PBEsol+DMFT at 600 K with a fixed double counting, paramagnetic predicts that C1 Fe3 Nb3 (Fd-3m) (double counting: fixed, bands: pbesol, kelvin: 600) has a theoretical paramagnetic-phase band gap from dynamical mean-field theory of 0.0 eV, a DMFT mass renormalization of 1.42, a linear specific-heat coefficient γ (DMFT, per f.u.) of 23.6 mJ/(mol K²), a maximum persistent local magnetic moment along one axis in the paramagnetic state (DMFT) of 0.42 μB and a largest instantaneous local magnetic moment along one axis from DMFT of 1.86 μB.

r²SCAN gives Ni2Pd6Te (Immm) a maximum atomic magnetic moment μ_max of 1.04 μB, a net magnetization of 0.22 T, an abs((N_↑ − N_↓)/(N_↑ + N_↓)) at E_F of 47 % and an energy of the lowest non-ferromagnetic order relative to the ferromagnetic state of 7.1 meV per magnetic atom.

r²SCAN+rVV10 gives Ni1 P2 Se7 (C2/m) a mass per unit volume of 4.51 g cm⁻³, a decomposition energy ΔE_d (compound minus competing phases) of 33 meV atom⁻¹ and an E_coh of 3.22 eV atom⁻¹.

r²SCAN+rVV10 gives S6 Sb3 V1 (P21/m) an atomic volume of 23.3 Å³/atom.

r²SCAN predicts that BaMn3S4 (Pma2) has a maximum atomic magnetic moment μ_max of 4.01 μB and a net magnetization of 0.00 T.

GGA-PBEsol gives B3 Co1 Fe4 (I4/mcm) a net magnetization of 0.90 μ_B/atom.

r²SCAN+U predicts that Cr1 F9 Mo2 (Cmcm) has a maximum atomic magnetic moment μ_max of 2.41 μB, a net magnetization of 0.00 T and an energy of the lowest non-ferromagnetic order relative to the ferromagnetic state of -13 meV per magnetic atom.

r²SCAN+U gives MnRhZrO5 (P21/c) a maximum atomic magnetic moment μ_max of 3.34 μB and an energy of the lowest non-ferromagnetic order relative to the ferromagnetic state of -19 meV per magnetic atom.

r²SCAN+rVV10 predicts that Li2Si2O5·10H2O (C2) has a B_0 of 32 GPa.

r²SCAN+rVV10 predicts that Fe1 P6 Si2 (P1) (ISPIN = 1) has a mass per unit volume of 3.50 g cm⁻³ and an E_coh of 4.14 eV atom⁻¹.

r²SCAN gives Co3 O12 Rb1 Ru4 (Im-3) an atomic volume of 10.3 Å³/atom.

r²SCAN gives B1 Cl1 K4 N2 (P21/c) a theoretical E_gap of 1.51 eV.

r²SCAN predicts that LuCo2Zn4 (I4/mmm) has a net magnetization of 0.00 μ_B/atom.

r²SCAN gives Mn4AlSnGe (P4/nmm) a heat of formation of -0.12 eV atom⁻¹.

r²SCAN+U predicts that Na1 O14 Ru1 Ti3 V2 (Cm) has a mass per unit volume of 4.06 g cm⁻³.

r²SCAN predicts that B6 Er2 Mn3 Ru4 (R-3m) (remark: 4f moments left out) has a maximum atomic magnetic moment μ_max of 3.80 μB, a net magnetization of 0.00 T, an abs((N_↑ − N_↓)/(N_↑ + N_↓)) at E_F of 0.00 % and an energy of the lowest non-ferromagnetic order relative to the ferromagnetic state of -92 meV per magnetic atom.